Calculated properties

At the r2SCAN on r2SCAN+rVV10 geometries level, the adsorbed product of the step O-Cu(hfac)* + N2H4 → O-Cu(NHNH2)* + Hhfac (earlier: Cu(hfac)2 binds at O-H and loses hfac as Hhfac) on low-cristobalite SiO2 (101) facet terminated by single silanols at 4.9/nm² (0.61 nm⁻² coverage) (remark: the product may have lower forms) shows an adsorbate-induced VL shift vs. the surface before adsorption of -0.32 eV.